Computed values

gaseous ZnEt(OH) (name: ethyl(hydroxo)zinc) was studied in binary-encounter-Bethe (BEB) theory on G0W0 levels//ωB97X-D3(BJ) (remark: not checked against measurements), where its total electron-impact ionization cross section at 12 eV equals 0.329 Å², its total electron-impact ionization cross section at 15 eV equals 1.38 Å², its total electron-impact ionization cross section at 20 eV equals 3.60 Å², its total electron-impact ionization cross section at 30 eV equals 6.94 Å², its total electron-impact ionization cross section at 50 eV equals 9.95 Å² and its total electron-impact ionization cross section at 70 eV equals 10.8 Å².

gaseous SnO(OH)2 (name: dihydroxooxotin) was studied in binary-encounter-Bethe (BEB) theory on G0W0 levels//ωB97X-D3(BJ) (remark: not checked against measurements), where its total electron-impact ionization cross section at 12 eV equals 0.254 Å², its total electron-impact ionization cross section at 15 eV equals 1.20 Å², its total electron-impact ionization cross section at 20 eV equals 3.12 Å², its total electron-impact ionization cross section at 30 eV equals 5.92 Å², its total electron-impact ionization cross section at 50 eV equals 8.49 Å² and its total electron-impact ionization cross section at 70 eV equals 9.24 Å².

Within binary-encounter-Bethe (BEB) theory on G0W0 levels//ωB97X-D3(BJ), gaseous SiOF (name: fluorooxosilicon) (remark: not checked against measurements) is found to have a total electron-impact ionization cross section at 12 eV of 0.0425 Å², a total electron-impact ionization cross section at 15 eV of 0.515 Å², a total electron-impact ionization cross section at 20 eV of 1.55 Å², a total electron-impact ionization cross section at 30 eV of 3.26 Å², a total electron-impact ionization cross section at 50 eV of 4.88 Å² and a total electron-impact ionization cross section at 70 eV of 5.41 Å².

gaseous SbOCl3 (name: trichlorooxoantimony) was studied in binary-encounter-Bethe (BEB) theory on G0W0 levels//ωB97X-D3(BJ) (remark: not checked against measurements), where its total electron-impact ionization cross section at 12 eV equals 0.113 Å², its total electron-impact ionization cross section at 15 eV equals 1.52 Å², its total electron-impact ionization cross section at 20 eV equals 5.10 Å², its total electron-impact ionization cross section at 30 eV equals 10.0 Å², its total electron-impact ionization cross section at 50 eV equals 14.0 Å² and its total electron-impact ionization cross section at 70 eV equals 14.8 Å².

gaseous NiCl2 (name: nickel dichloride) was studied in binary-encounter-Bethe (BEB) theory on Hartree-Fock orbitals with an ωB97M-V threshold (remark: not checked against measurements), where its total electron-impact ionization cross section at 12 eV equals 0.00588 Å².

gaseous AuCl(PF3) (name: chloro(trifluorophosphine)gold) was studied in binary-encounter-Bethe (BEB) theory on G0W0 levels//ωB97X-D3(BJ) (remark: not checked against measurements), where its total electron-impact ionization cross section at 12 eV equals 0.491 Å², its total electron-impact ionization cross section at 15 eV equals 2.09 Å², its total electron-impact ionization cross section at 20 eV equals 4.87 Å², its total electron-impact ionization cross section at 30 eV equals 9.47 Å², its total electron-impact ionization cross section at 50 eV equals 13.6 Å² and its total electron-impact ionization cross section at 70 eV equals 14.9 Å².

gaseous AlMe2(vinyl) (name: dimethyl(vinyl)aluminium) was studied in binary-encounter-Bethe (BEB) theory on G0W0 levels//ωB97X-D3(BJ) (remark: not checked against measurements), where its total electron-impact ionization cross section at 12 eV equals 0.751 Å², its total electron-impact ionization cross section at 15 eV equals 2.51 Å², its total electron-impact ionization cross section at 20 eV equals 6.20 Å², its total electron-impact ionization cross section at 30 eV equals 11.2 Å², its total electron-impact ionization cross section at 50 eV equals 14.7 Å² and its total electron-impact ionization cross section at 70 eV equals 15.2 Å².

Within binary-encounter-Bethe (BEB) theory on G0W0 levels//ωB97X-D3(BJ), gaseous ZrCl4(SMe2) (name: tetrachloro(dimethyl sulfide)zirconium) (remark: not checked against measurements) is found to have a total electron-impact ionization cross section at 12 eV of 0.515 Å², a total electron-impact ionization cross section at 15 eV of 4.18 Å², a total electron-impact ionization cross section at 20 eV of 11.0 Å², a total electron-impact ionization cross section at 30 eV of 20.1 Å², a total electron-impact ionization cross section at 50 eV of 26.9 Å² and a total electron-impact ionization cross section at 70 eV of 28.0 Å².

Within binary-encounter-Bethe (BEB) theory on G0W0 levels//ωB97X-D3(BJ), gaseous MgClI (name: chloroiodomagnesium) (remark: not checked against measurements) is found to have a total electron-impact ionization cross section at 12 eV of 0.870 Å², a total electron-impact ionization cross section at 15 eV of 3.23 Å², a total electron-impact ionization cross section at 20 eV of 6.33 Å², a total electron-impact ionization cross section at 30 eV of 9.78 Å², a total electron-impact ionization cross section at 50 eV of 11.7 Å² and a total electron-impact ionization cross section at 70 eV of 11.5 Å².

Within binary-encounter-Bethe (BEB) theory on G0W0 levels//ωB97X-D3(BJ), gaseous BeBr2 (name: beryllium dibromide) (remark: not checked against measurements) is found to have a total electron-impact ionization cross section at 12 eV of 0.198 Å², a total electron-impact ionization cross section at 15 eV of 1.95 Å², a total electron-impact ionization cross section at 20 eV of 4.68 Å², a total electron-impact ionization cross section at 30 eV of 7.84 Å², a total electron-impact ionization cross section at 50 eV of 9.87 Å² and a total electron-impact ionization cross section at 70 eV of 9.93 Å².

Within binary-encounter-Bethe (BEB) theory on G0W0 levels//ωB97X-D3(BJ), gaseous BMe2(hfac) (name: (hexafluoroacetylacetonato)dimethylborane) (remark: not checked against measurements) is found to have a total electron-impact ionization cross section at 12 eV of 0.223 Å², a total electron-impact ionization cross section at 15 eV of 1.48 Å², a total electron-impact ionization cross section at 20 eV of 5.49 Å², a total electron-impact ionization cross section at 30 eV of 13.5 Å², a total electron-impact ionization cross section at 50 eV of 21.7 Å² and a total electron-impact ionization cross section at 70 eV of 24.6 Å².

gaseous SnMe3(OH) (name: hydroxotrimethyltin) was studied in binary-encounter-Bethe (BEB) theory on G0W0 levels//ωB97X-D3(BJ) (remark: not checked against measurements), where its total electron-impact ionization cross section at 12 eV equals 0.524 Å², its total electron-impact ionization cross section at 15 eV equals 2.02 Å², its total electron-impact ionization cross section at 20 eV equals 5.76 Å², its total electron-impact ionization cross section at 30 eV equals 10.9 Å², its total electron-impact ionization cross section at 50 eV equals 15.0 Å² and its total electron-impact ionization cross section at 70 eV equals 15.7 Å².

Within binary-encounter-Bethe (BEB) theory on G0W0 levels//ωB97X-D3(BJ), gaseous HfCl4(NCMe) (name: (acetonitrile)tetrachlorohafnium) (remark: not checked against measurements) is found to have a total electron-impact ionization cross section at 12 eV of 0.399 Å², a total electron-impact ionization cross section at 15 eV of 3.77 Å², a total electron-impact ionization cross section at 20 eV of 9.61 Å², a total electron-impact ionization cross section at 30 eV of 17.5 Å², a total electron-impact ionization cross section at 50 eV of 23.5 Å² and a total electron-impact ionization cross section at 70 eV of 24.5 Å².

Within binary-encounter-Bethe (BEB) theory on G0W0 levels//ωB97X-D3(BJ), gaseous Si3H8 (name: trisilane) (remark: not checked against measurements) is found to have a total electron-impact ionization cross section at 12 eV of 0.464 Å², a total electron-impact ionization cross section at 15 eV of 2.64 Å², a total electron-impact ionization cross section at 20 eV of 6.43 Å², a total electron-impact ionization cross section at 30 eV of 11.2 Å², a total electron-impact ionization cross section at 50 eV of 13.8 Å² and a total electron-impact ionization cross section at 70 eV of 13.7 Å².

gaseous Zr(O)H2 (name: dihydridooxozirconium) was studied in binary-encounter-Bethe (BEB) theory on G0W0 levels//ωB97X-D3(BJ) (remark: not checked against measurements), where its total electron-impact ionization cross section at 12 eV equals 0.480 Å², its total electron-impact ionization cross section at 15 eV equals 1.92 Å², its total electron-impact ionization cross section at 20 eV equals 3.82 Å², its total electron-impact ionization cross section at 30 eV equals 5.94 Å², its total electron-impact ionization cross section at 50 eV equals 7.47 Å² and its total electron-impact ionization cross section at 70 eV equals 7.77 Å².

gaseous ScOBr (name: bromooxoscandium) was studied in binary-encounter-Bethe (BEB) theory on G0W0 levels//ωB97X-D3(BJ) (remark: not checked against measurements), where its total electron-impact ionization cross section at 12 eV equals 0.861 Å², its total electron-impact ionization cross section at 15 eV equals 2.71 Å², its total electron-impact ionization cross section at 20 eV equals 5.09 Å², its total electron-impact ionization cross section at 30 eV equals 7.87 Å², its total electron-impact ionization cross section at 50 eV equals 9.91 Å² and its total electron-impact ionization cross section at 70 eV equals 10.3 Å².

gaseous SiF2(NCO) (name: difluoro(isocyanato)silicon) was studied in binary-encounter-Bethe (BEB) theory on G0W0 levels//ωB97X-D3(BJ) (remark: not checked against measurements), where its total electron-impact ionization cross section at 12 eV equals 0.116 Å², its total electron-impact ionization cross section at 15 eV equals 0.563 Å², its total electron-impact ionization cross section at 20 eV equals 1.90 Å², its total electron-impact ionization cross section at 30 eV equals 4.76 Å², its total electron-impact ionization cross section at 50 eV equals 7.69 Å² and its total electron-impact ionization cross section at 70 eV equals 8.78 Å².